Computed values

Formula, Symmetry, Case, Method, Result
orthorhombic B2 Fe3 Pd1, Fmm2, -, r2SCAN meta-GGA, lowest optical phonon at the zone centre (negative if imaginary) -102.5 cm⁻¹
MgTiRhIn, F-43m, on the lattice of MgTiRhAl, PET-OMat-S+D3(BJ) (machine-learned potential), lowest optical phonon at the zone centre (negative if imaginary) 204.2 cm⁻¹
PdSn, P63/mmc, -, r2SCAN meta-GGA, lowest optical phonon at the zone centre (negative if imaginary) 104.4 cm⁻¹
monoclinic Cl4 Pb1, C2/c, pressurized to 3 GPa, rVV10, lowest optical phonon at the zone centre (negative if imaginary) 38.09 cm⁻¹
tetragonal As1 Ca1 Ge1 Ru2, I4mm, (100) plane strained biaxially by +1%, HSE06 hybrid DFT, lowest optical phonon at the zone centre (negative if imaginary) 146.1 cm⁻¹
tetragonal Co1 Ir1 Nb1 Si2, I-4m2, -, r2SCAN meta-GGA, lowest optical phonon at the zone centre (negative if imaginary) 96.03 cm⁻¹
tetragonal Cs2 I6 Po1, I4/m, -, r2SCAN meta-GGA, lowest optical phonon at the zone centre (negative if imaginary) 11.71 cm⁻¹; mean electronic relative permittivity 4.472; long-wavelength refractive index (mean over directions) 2.115; birefringence (extraordinary less ordinary index) -0.007
CdHgZnS3, Cm, -, PET-OMat-S (machine-learned potential), lowest optical phonon at the zone centre (negative if imaginary) 36.43 cm⁻¹; mean lattice thermal conductivity at 300 K 2.321 W/(m K); mean lattice thermal conductivity at 300 K with a single isotope of each element 2.347 W/(m K)
Rh2In2Sn, P-3m1, -, r2SCAN meta-GGA, lowest optical phonon at the zone centre (negative if imaginary) 110.4 cm⁻¹
rhombohedral Al3 As2 In1 Sb2, R3m, -, PET-OMAD-S (machine-learned potential), lowest optical phonon at the zone centre (negative if imaginary) 35.95 cm⁻¹
rhombohedral Al5 As1 N2 P2, R3m, -2% uniaxial deformation along [1-100], PET-OMat-S (machine-learned potential), lowest optical phonon at the zone centre (negative if imaginary) 48.05 cm⁻¹
InGaBP3, Cm, -, DFT (PBEsol), lowest optical phonon at the zone centre (negative if imaginary) 76.64 cm⁻¹; mean lattice thermal conductivity at 300 K 27.43 W/(m K); mean lattice thermal conductivity at 300 K with a single isotope of each element 27.96 W/(m K)